DFT results

## monoclinic ZrO2 (P21/c), arsenic incorporated on the oxygen sublattice (As(O)), charge 0, spin 1/2, on the O site with 3 Zr at a mean 2.09 Å, about C1 symmetry, nucleus: Zr with 6 O at 2.03 to 2.27 Å and 1 As at 2.83 Å, 2.83 Å from the atom with the most spin
HSE06 results
remark: this charge is never the stable one; the isotropic part is numerically unsure by about 3 MHz; the isotropic part lacks core polarization
⁹¹Zr hyperfine interaction tensor eigenvalue closest to zero: -11.2 MHz
intermediate-magnitude principal value of the ⁹¹Zr hyperfine tensor: -11.9 MHz
zirconium-91 principal hyperfine coupling (largest in magnitude): -21.6 MHz